First-principles data

PBEsol gives Sn3Ge3SeS3Te2 [Cm] an incompressibility of 39 GPa. SevenNet-l3i5 (machine-learned potential) gives Ca2AlNO2 [Cmc21] an incompressibility of 97 GPa. rev-vdW-DF2 predicts that P2Te2SeS [P-1] has an incompressibility of 17 GPa. PET-OMAD-S (machine-learned potential) predicts that InAgLaSr [F-43m] has an incompressibility of 42 GPa. MACE-MPA-0 (machine-learned potential) predicts that Ba2SeH2 [I4/mmm] has an incompressibility of 37 GPa. PBEsol predicts that Ca3LiTlO4 [Cm] has an incompressibility of 58 GPa. PET-MAD-S 1.6 (machine-learned potential) gives PbAg2Cl4 [C2/m] an incompressibility of 24 GPa. PBEsol gives Zn2SiGeN4 [Pc] an incompressibility of 194 GPa. SOGGA gives Al4ScY [F-43m] an incompressibility of 90 GPa. PBEsol predicts that BaIr2Ni [R3m] has an incompressibility of 109 GPa. PBEsol gives In2ScAlO6 [R-3] an incompressibility of 156 GPa. PET-OMat-S (machine-learned potential) predicts that RhRu6Ti [Fm-3m] has an incompressibility of 256 GPa. SevenNet-l3i5+D3(BJ) (machine-learned potential) gives InZn3YO6 [R3m] an incompressibility of 121 GPa. PBEsol gives Cu2RhAu [P4/mmm] an incompressibility of 195 GPa. PBEsol predicts that Cu2Ge4Sb5As [Cm] has an incompressibility of 59 GPa. PET-OMat-S (machine-learned potential) gives NbPt3 [P63/mmc] an incompressibility of 237 GPa. PBEsol gives AuCs4Br2Cl [P2/m] an incompressibility of 12 GPa. PET-OMAD-S (machine-learned potential) gives ordered GaP0.25As0.75 [Pm] an incompressibility of 67 GPa. SevenNet-l3i5 (machine-learned potential) gives Mn2Cd2SSe3 [R3m] (remark: not the ground state) an incompressibility of 62 GPa. PBEsol gives Ti3Te [Cmcm] an incompressibility of 122 GPa. LDA gives Zn4HgCdS2Te4 [C222] an incompressibility of 59 GPa. PBEsol gives LaIrGa3 [I4mm] an incompressibility of 100 GPa. PBEsol gives YRuAl [P-6m2] an incompressibility of 108 GPa. MACE-MPA-0 (machine-learned potential) gives Ga3InBP5 [R3m] an incompressibility of 76 GPa. PET-MAD-S 1.6+D3(BJ) (machine-learned potential) predicts that PoTe3Se8 [P2/m] has an incompressibility of 30 GPa. PET-MAD-S 1.6 (machine-learned potential) gives PdRhAs [P4/nmm] an incompressibility of 157 GPa. HSE06 gives SnLu4C2Sb [P-6m2] an incompressibility of 94 GPa. PBEsol gives RuCrZrTa [P4mm] an incompressibility of 208 GPa. PET-OMat-S (machine-learned potential) predicts that LuCa2S3 [P-3m1] has an incompressibility of 66 GPa. PET-OMat-S (machine-learned potential) gives ZnVNb2 [P4/mmm] an incompressibility of 148 GPa. HSE06 gives OsNbP [F-43m] an incompressibility of 240 GPa. PBEsol gives Ag2CuLu3O6 [C2/m] an incompressibility of 126 GPa.